tetragonal cesium cadmium tin selenide Cs2CdSnSe4 [I-42m]; r2SCAN+rVV10; volume: 32.8 Å³ per atom
monoclinic CaTe2O5 [P21/c]; DFT-HSE06; calculated band gap: 4.72 eV
orthorhombic Th3C2O [Immm]; DFT-r2SCAN; volume: 18.4 Å³ per atom
Zr2AlC MAX phase [P63/mmc]; DFT-r2SCAN; bulk modulus: 132 GPa
rhombohedral lutetium bismuth oxide LuBiO3 [R3c], (11-20) slab; r2SCAN+rVV10; surface energy: 1.17 J/m²
cubic intermetallic Ti4Co25 [I-43m], (110) slab; DFT-r2SCAN; surface energy: 2.38 J/m²
tetragonal cerium platinum silicide CePt3Si [P4mm]; DFT-r2SCAN (remark: the magnetic order is undecided); magnetic moment: 0.00 μB per atom
tetragonal ZnCu2SiTe4 [I-4], temperature: 300; DFT-r2SCAN; lattice thermal conductivity in its best direction at 300 K by the Boltzmann equation in r2SCAN: 7.93 W/(m K); mean lattice thermal conductivity with one isotope of each element at 300 K by the Boltzmann equation in r2SCAN: 8.07 W/(m K); share of the heat-carrying phonons' scattering that is by four-phonon collisions at 300 K by the Boltzmann equation in r2SCAN: 13.6 %; free path beyond which half of the heat is carried at 300 K by the Boltzmann equation in r2SCAN: 130.9 nm; lattice thermal conductivity along a at 300 K by the Boltzmann equation in r2SCAN: 7.93 W/(m K); lattice thermal conductivity along b at 300 K by the Boltzmann equation in r2SCAN: 7.93 W/(m K)